Calculations on the (0001) face of chromium niobium sulfide (CrNb3S6) in P6_322, No. 182 with RPBE yield an adsorption energy of O by RPBE of -0.44 eV, an adsorption energy of CO by RPBE of -1.26 eV and an adsorption energy of O less that of CO by RPBE of 0.83 eV.